amorphous InGaZnO4, O atom (bonded to 1 In, 2 Ga and 1 Zn at 1.90 to 2.25 Å), defect-free, quenched sample 3 by HSE06 on r²SCAN geometries (remark: such values missed their lab check; a learned potential made the glass) → ¹⁷O quadrupolar coupling constant C_Q 3.46 MHz